Computed values

[r2SCAN ΔSCF on r2SCAN+rVV10 geometries] adsorbate-free In2O3(111) in the bixbyite structure, S atom (bonded to H and C, and to In of the surface; donating an H bond to O) of intact adsorbed EtSH, coverage 0.56 per nm² (remark: not checked against measurements; at best metastable, as a reacted form is lower): core-level S 2p3/2 binding-energy shift (relative to S bonded to H and C in gaseous EtSH) = -0.23 eV, initial-state part of the S 2p3/2 shift (relative to S bonded to H and C in gaseous EtSH) = 1.59 eV, final-state (screening) part of the S 2p3/2 shift (relative to S bonded to H and C in gaseous EtSH) = -1.82 eV
[r2SCAN ΔSCF on r2SCAN+rVV10 geometries] a-Si2N2O whose surface holds 1.7 NH2, 3.4 OH and 3.4 NH per nm², S atom (in CH3O3S, which has no bond to the surface; bonded to 3 O and C; accepting an H bond from N) of reacted MeSO3H (split into CH3O3S (with no bond to the surface) and H (on N)), coverage 0.85 per nm² (remark: not checked against measurements; one small patch, and a learned potential made the glass; the surface is metastable, as it has a lower form; other products may be lower): core-level S 2p3/2 binding-energy shift (relative to S bonded to 3 O and C in gaseous MeSO3H) = -2.35 eV, initial-state part of the S 2p3/2 shift (relative to S bonded to 3 O and C in gaseous MeSO3H) = -1.15 eV, final-state (screening) part of the S 2p3/2 shift (relative to S bonded to 3 O and C in gaseous MeSO3H) = -1.20 eV
[r2SCAN ΔSCF on r2SCAN+rVV10 geometries] adsorbate-free W (110) facet, S atom (bonded to H and C, and to 2 W of the surface) of intact adsorbed BuSH, coverage 0.88 per nm² (remark: not checked against measurements; at best metastable, as a reacted form is lower): core-level S 2p3/2 binding-energy shift (relative to S bonded to H and C in gaseous BuSH, after adding the adsorbate-free surface's work function) = -0.04 eV, initial-state part of the S 2p3/2 shift (relative to S bonded to H and C in gaseous BuSH, after adding the adsorbate-free surface's work function) = 3.19 eV, final-state (screening) part of the S 2p3/2 shift (relative to S bonded to H and C in gaseous BuSH, after adding the adsorbate-free surface's work function) = -3.23 eV
[PBEsol ΔSCF on r2SCAN+rVV10 geometries] bare monoclinic ZrO2(-111), S atom (bonded to H and C, and to Zr of the surface; donating an H bond to O) of intact adsorbed MeSH, coverage 0.75 per nm² (remark: not checked against measurements; at best metastable, as a reacted form is lower): core-level S 2p3/2 binding-energy shift (relative to S bonded to H and C in gaseous MeSH) = -0.95 eV